## YGaAl₃N₅ in Imm2
TASK results
hole effective mass (harmonic mean over directions): 1.201 mₑ

## CuNi₂Al₃ in P4/mmm
r²SCAN results
formation enthalpy: -0.56 eV/atom

## BaMgPH in P63mc
GGA-PBEsol results
stiffness matrix element C13: 26.67 GPa
stiffness matrix element C33: 72.88 GPa
stiffness matrix element C44: 35.08 GPa
Hill-averaged Poisson ratio: 0.226
polycrystalline longitudinal sound velocity: 4.950 km/s
transverse sound velocity vt of the polycrystalline aggregate: 2.946 km/s

## Ca₂MnAg₃Ge₄ in C222
HSE results
formation enthalpy: -0.33 eV/atom

## CsHf₂N₃ in P3̄m1
HSE results
computed Eg (direct): 2.788 eV

## ordered Cd₀.₇₅Hg₀.₂₅Te in R3m, P = 1 GPa
HSE results
computed Eg (direct): 0.986 eV
measured: Cd0.75Hg0.25Te (alloy, F-43m): optical gap = 1.15 eV (film, electrodeposited as x = 0.72, annealed at 300 C with Hg loss, optical absorption)

## Y₃Hg₂Ga in P4/mmm
PET-OMat-S (machine-learned potential) results
stiffness matrix element C44: 41.01 GPa
Hill-averaged Poisson ratio: 0.308
polycrystalline longitudinal sound velocity: 3.482 km/s
transverse sound velocity vt of the polycrystalline aggregate: 1.834 km/s
θD^el: 209.2 K

## Ga4NP3 in Amm2
GGA-PBEsol results
lowest zone-center optical phonon frequency (negative if imaginary): 70.92 cm^-1